Computed values

MgWO4 (Cmmm), (010) surface / r²SCAN / surface energy 0.33 J/m2
CrV(P2O7)2 (P1), (011) surface / r2SCAN+U+rVV10 / surface energy 0.77 J/m2
InI2Br (P1), (10-1) surface / r2SCAN+rVV10 / surface energy 0.22 J/m2
Lu$_2$Mo$_4$O$_{15}$ (011) surface (P2$_1$/c) / r²SCAN / surface energy 0.54 J/m2
CdAlAsSe (11$\bar{2}$0) surface (R3m) / r2SCAN+rVV10 / surface energy 0.66 J/m2
L21 CeAu₂In (331) surface / GGA-PBEsol / surface energy 1.08 J/m2
Sr$_2$InRuO$_6$ (110) surface (C2/m) / r²SCAN (remark: may be polar) / surface energy 1.55 J/m2
LaAu3 (P63/mmc), (21-30) surface / r²SCAN / surface energy 0.75 J/m2
CALYO (101) surface (I4mm) / r²SCAN / surface energy 1.53 J/m2
ScPd$_2$Au (100) surface (Pmmn) / r2SCAN+rVV10 / surface energy 1.63 J/m2
GdFe$_4$B (10$\bar{1}$1) surface (P6/mmm) / r²SCAN / surface energy 2.17 J/m2
Na3Pd (Fm-3m), (331) surface / r²SCAN / surface energy 0.34 J/m2
Nd3GaC3 (Pmma), (210) surface / r2SCAN+D4 / surface energy 1.03 J/m2
Sc$_2$Mo (001) surface (P4/nmm) / r²SCAN / surface energy 0.96 J/m2
sodium peroxide (110) surface (Immm) / r²SCAN / surface energy 0.47 J/m2
ordered HgSe$_{0.25}$S$_{0.75}$ (010) surface (Pmn2$_1$) / r2SCAN+rVV10 / surface energy 0.31 J/m2
Sr14Nb6O29 (P1), (011) surface / r²SCAN / surface energy 0.86 J/m2
chalcostibite CuSbS2 (Pnma), (010) surface / r2SCAN+rVV10 / surface energy 0.44 J/m2
TiPt$_{12}$In$_3$ (110) surface (Im$\bar{3}$m) / r²SCAN / surface energy 1.83 J/m2
MgZr6N (P-1), (031) surface / r²SCAN / surface energy 1.58 J/m2
SrMn2F6 (Pnma), (100) surface / r2SCAN+U / surface energy 0.66 J/m2
germanium disulfide (110) surface (I$\bar{4}$2d) / r²SCAN / surface energy 0.49 J/m2
W$_{15}$InB$_{16}$ (331) surface (C2) / r²SCAN / surface energy 2.20 J/m2
Ti$_2$Ta$_3$Mo$_4$ (109) surface (I4/mmm) / LDA / surface energy 2.70 J/m2